DFT results

Calculations on ordered Cs0.5K0.5TlF3 [F-43m, No. 216] with PET-OMAD-S (machine-learned potential) (remark: doubtful: the cell and its end members may not have kept one structure) yield a ΔH_mix relative to CsTlF3 (Fm-3m) and KTlF3 (Fm-3m) of 0.818 meV atom⁻¹.